Computed values

ordered Na0.5Li0.5LaTi2O6 (I4/mmm, #139) / r²SCAN (remark: doubtful: the cell and its end members may not have kept one structure) / energy of mixing from NaLaTi2O6 and LiLaTi2O6 in the P4/mmm structure: 0.054 meV/atom